DFT results

3-atom W cluster on TiN(111), with a full layer of O in the places of the next N, and H on one O in three, prior to any reaction with the substrate; PBEsol (remark: the same calculation in r2SCAN+rVV10 missed its lab check; rests on an intact structure that is metastable against reacting with the surface; the program warned about an electronic state; an idealized termination; the flat form isn't level); energy of the heaped or upright form less the flat-lying form 0.01 eV
vanadium disilicide (VSi$_2$) [P6$_2$22], (11$\bar{2}$2) slab, outer planes as cut: VSi2/Si/VSi/VSi2 at depths of 0.0/1.2/1.3/1.6 Å; rev-vdW-DF2 (remark: not checked against measurements); workfunction 4.62 eV [measured: VSi2 (P6222): work function = 3.2 eV (298 K)]
MoOCl4 adsorbed on α-quartz SiO2(0001) with 9.7 geminal silanols per nm², coverage 0.70 per nm², intact; rev-vdW-DF2//r2SCAN+rVV10 (remark: the same calculation in r2SCAN+rVV10 missed its lab check); adsorption energy E$_{ads}$ (negative = exothermic) -0.61 eV
amorphous Al2O3 with 7.2 OH per nm², reaction O-H* + AlMe2(OiPr) → O-AlMe(OiPr)* + CH4 (AlMe2(OiPr) = isopropoxodimethylaluminium) at a full inhibitor layer of bis(dimethylamino)dimethylsilane (bound by SiMe2(NMe2)2 + H* → SiC4H12N* + C2H7N; 1.8 per nm²), less one molecule per cell,, 1.11 nm² cell, gas at 10 Pa; transition-state theory on HSE06-D3(BJ)//r2SCAN+rVV10 (remark: not checked against measurements; one patch of a glass that a learned potential made; the slab has a lower form; with estimated vibrations); base-10 logarithm of the per-site net rate in s⁻¹ at 150 °C, assuming no competing reactions 4.4; base-10 logarithm of the per-site net rate in s⁻¹ at 250 °C, assuming no competing reactions 4.3; base-10 logarithm of the per-site net rate in s⁻¹ at 350 °C, assuming no competing reactions 4.3